{"formula": "HexSH adsorbed on dried amorphous SiO2, with strained, exposed Si and 1.4 free OH per nm²", "case": "associative (non-dissociative) adsorption at 0.69 nm⁻²", "xc": "HSE06-D3//r2SCAN+rVV10", "remark": "the same calculation in r2SCAN+rVV10 missed its lab check; one small patch, and a learned potential made the glass; the surface is metastable, as it has a lower form", "electronic adsorption energy ΔE_ads, exothermic negative [eV]": -1.37}
{"formula": "Si(nPr)(OMe)3 adsorbed on Si(100)-(2×1), with one Cl on each dimer atom", "case": "associative (non-dissociative) adsorption at 0.42 nm⁻²", "xc": "r2SCAN+rVV10", "remark": "not checked against measurements", "electronic adsorption energy ΔE_ads, exothermic negative [eV]": -0.49}
{"formula": "C2H6 adsorbed on amorphous HfO2 with 6.7 OH per nm²", "case": "coverage 0.84 per nm², intact", "xc": "rev-vdW-DF2//r2SCAN+rVV10", "remark": "not checked against measurements; one small patch, and a learned potential made the glass", "electronic adsorption energy ΔE_ads, exothermic negative [eV]": -0.38}
{"formula": "adsorbed SiH3F on Mo(111)", "xc": "rev-vdW-DF2", "remark": "this method missed its lab check; some starts fell apart, so it may be short-lived", "adsorbate binding energy (negative = attractive) [eV]": -1.48, "reaction energy to form it from the gases HF, SiH4 and H2 [eV]": -2.58}
{"formula": "β-Si3N4(0001) surface bearing 6.0 NH2 and 6.0 NH per nm², with adsorbed CH4", "case": "associative (non-dissociative) adsorption at 0.67 nm⁻²", "xc": "rev-vdW-DF2//r2SCAN+rVV10", "remark": "not checked against measurements", "electronic adsorption energy ΔE_ads, exothermic negative [eV]": -0.12}
{"formula": "(1,3-cyclohexadiene)(methylcyclopentadienyl)iridium adsorbed on hydroxylated α-Al2O3(0001), with 15.3 bridging OH per nm²", "case": "associative (non-dissociative) adsorption at 0.73 nm⁻²", "xc": "r2SCAN+rVV10", "remark": "not checked against measurements", "electronic adsorption energy ΔE_ads, exothermic negative [eV]": -0.89}
{"formula": "tBuOH adsorbed on Ru(0001), with a full layer of H in fcc hollows", "case": "coverage 0.99 per nm², intact", "xc": "r2SCAN+rVV10 in VASP", "remark": "not checked against measurements", "electronic adsorption energy ΔE_ads, exothermic negative [eV]": -0.44}
{"formula": "ZnEt2 adsorbed on hydroxylated bixbyite Y2O3(111), with 3.1 bridging OH per nm²", "case": "associative (non-dissociative) adsorption at 0.52 nm⁻²", "xc": "HSE06-D3//r2SCAN+rVV10", "remark": "not checked against measurements", "electronic adsorption energy ΔE_ads, exothermic negative [eV]": -1.58}